First-principles data

Mn at the Σ3 (112)[1-10] symmetric tilt grain boundary in fcc Rh, substituting for Rh 3.6 Å from the boundary plane, one solute atom per 0.71 nm² / r2SCAN (remark: this method missed its lab check) / segregation energy from a substitutional site in bulk Rh (negative if bound): -0.04 eV